First-principles data

compound & space group & functional & formation energy [eV/atom] \\
\hline
monoclinic Cs$_{2}$MnP$_{4}$O$_{12}$ & P2$_{1}$/c & r2SCAN+U & -2.5 \\
orthorhombic PtCu$_{5}$Ga$_{2}$ & Pbam & r2SCAN & -0.2 \\